Simulation summary

h-boron nitride (P6₃/mmc), defect pair of beryllium at the boron position and a nitrogen-on-boron antisite defect, at the measured lattice, charge 0, Cs symmetry, atom: the defect's N, with 3 N as neighbours by DFT-r2SCAN => Einstein frequency along the stiffest axis (all other atoms fixed) 1106 cm-1, middle principal Einstein frequency of the atom with the rest of the lattice held fixed 1029 cm-1, single-atom vibrational frequency in the softest direction with all other atoms frozen 137 cm-1